Simulation summary

| crystal | symmetry | method | cell volume per atom [Å³/atom] |
|---|---|---|---|
| Hf3Zr2TiGe3 | Amm2 | MACE-MPA-0 (machine-learned potential) | 19 |